DFT results

Within PBE, Na₃Sr₂Ir₃O₁₂ (P-62m) is found to have an enthalpy of formation of -1.4 eV/atom.
Within r²SCAN+U, Co₂O(PO₄) (Imma) is found to have an enthalpy of formation of -1.8 eV/atom.
TlF (Pbcm) was studied in PBE, where its enthalpy of formation equals -1.7 eV/atom. In the lab, it shows a formation enthalpy of -325.5 kJ/mol (rhomb, 298 K).
Within r²SCAN+rVV10, BeHAsO₄·H₂O (P1) is found to have an enthalpy of formation of -1.5 eV/atom.
SrV₂(P₂)(PO₄)₂ (C2/m) was studied in r²SCAN+U, where its enthalpy of formation equals -2.1 eV/atom.
Within r2SCAN, Sc₃Hg₄C (P2₁/m) is found to have an enthalpy of formation of -0.4 eV/atom.
V2SiS4 (Pmna) was studied in r2SCAN, where its enthalpy of formation equals -0.9 eV/atom.
Sr(N₃)₂ (P2₁/m) was studied in r2SCAN, where its enthalpy of formation equals -0.2 eV/atom. In the lab, Sr(N3)2 (Fddd) shows a formation enthalpy of 1.7 kcal/mol.